Mg2 O8 Ti3 [P6₃mc, #186], Mg_Ti + Ti_Mg antisite pair, charge: 0 | DFT (r2SCAN) | defect formation energy E_form of a closely spaced antisite pair 0.06 eV
α-quartz SiO2 [P3221], F on O's site next to Sn on Si's site | hybrid DFT (HSE06) (remark: the host may rearrange around F_O–Sn_Si(-1)) | total magnetic moment in charge state -1 0 Bohr magnetons
Zn3(AsO4)2 [P21/c], (011) surface, ending in O (out of AsO) over Zn, O, As (out of AsO) and O, from the bulk band edges | hybrid DFT (HSE06) | electron affinity (EA) 4.64 eV
rutile titanium dioxide, Mg replacing Ti | hybrid DFT (HSE06) (remark: sensitive to the host's soft mode) | total magnetic moment in charge state 0 0 Bohr magnetons | total magnetic moment in charge state -2 0 Bohr magnetons